DFT results

compound, system, method, remark, result
formation of the Br⁺ fragment ion from gaseous GaBrI⁺ by neutral loss of GaI, -, ωB97M-V//ωB97X-D3(BJ), not checked against measurements, ΔE of dissociation at 0 K 5.65 eV
bare RuAl(110) surface, "surface Ru atom (bonded to 6 Al and 4 Ru, and to 2 C of the adsorbate; 0.2 Å above the adsorbate-free surface's top heavy atom; one of 2 alike) beside intact adsorbed pyridine, coverage 1.00 per nm²", RPBE ΔSCF on r2SCAN+rVV10 geometries, "its lab check passed, but had no case like this; its calibration, in a metal, may not carry over", ruthenium 3d5/2 electron binding energy below the Fermi level after calibration against a single experimental peak 278.95 eV